1. Sc₃Zn₂ (P4/mmm, tetragonal): r2SCAN number of electrons per f.u. not assigned to any atom 0.22
2. SrRh₄Sb₂ (P4₂/mnm, tetragonal): r2SCAN stiffness coefficient c11 174 GPa, stiffness coefficient c12 117 GPa, stiffness coefficient c13 113 GPa, stiffness coefficient c33 241 GPa, stiffness coefficient c44 65.7 GPa, stiffness coefficient c66 85.4 GPa
3. Li₁₄Mn₂S₉ (P3̄, trigonal): r2SCAN energy offset ΔE to the next same-spin valence band 0.02 eV
4. Cs₁₀Te₄Se (I4/m, tetragonal): HSE06 theoretical minimum direct energy gap 2.70 eV, theoretical band gap with SOC 2.47 eV, theoretical min. direct gap (incl. SOC) 2.57 eV
5. Na₃Nd₂TmTe₆ (C2/m, monoclinic): r2SCAN+rVV10 shifted to the HSE06 gap refractive index extrapolated to infinite wavelength 2.64, ε∞ 6.94, refractive index at 589 nm 3.00, long-wavelength refractive-index anisotropy 0.178, birefringence at a wavelength of 589 nm 0.333, photon energy at which the direct absorption coefficient reaches 1 μm⁻¹ 2.72 eV
6. Dy3NTe3 (P21/c): r2SCAN+rVV10 electron density-of-states effective mass 1.8 m0, Nc at 300 K 5.9e+19 per cm³, energy separation to the next conduction band 0.08 eV, hole effective mass 0.44 m0, valence-band density-of-states effective mass 0.52 m0, Nv at 300 K 9.3e+18 per cm³
7. CaPtIn (P6̄2m, hexagonal): r2SCAN N(EF) 0.47 per eV per atom
8. CuNi₃Pd₂Te₈ (R3m, rhombohedral): r2SCAN Drude plasma energy ħΩ_p 3.26 eV, RMS Fermi velocity 4.12 ×10⁵ m/s, ρ0 × λ 21.2 ×10⁻¹⁶ Ω m², ωp,min 3.24 eV, ħω_p (max) 3.28 eV, ρλ along the most favorable axis 21.1 ×10⁻¹⁶ Ω m²
9. Li₅Ni₃N₃ (P6̄2m, hexagonal): r2SCAN reflectivity at 450 nm 45 %, reflectivity at 550 nm 45 %, reflectivity at 633 nm 46 %, reflectivity at 650 nm 46 %
10. Tl₂YGaBr₆ (R3, rhombohedral): r2SCAN+rVV10 shifted to the HSE06 gap refractive index extrapolated to infinite wavelength 2.05, ε∞ 4.22, refractive index at 589 nm 2.14, long-wavelength refractive-index anisotropy 0.070, birefringence at a wavelength of 589 nm 0.080, Vd 17
11. TiNiIrZn (I4̄m2, tetragonal): r2SCAN incompressibility 210 GPa
12. Na₂Ni(SeO₄)₂·2H₂O (P1̄, triclinic): r2SCAN+U number of 3d electrons per nickel atom in filled states 8.2, band center ε_3d − E_VBM of occupied Ni states -1.94 eV, number of 1s electrons per hydrogen atom in filled states 0.4, band center ε_1s − E_VBM of occupied H states -7.08 eV, number of 4p electrons per selenium atom in filled states 1.4, band center ε_4p − E_VBM of occupied Se states -5.36 eV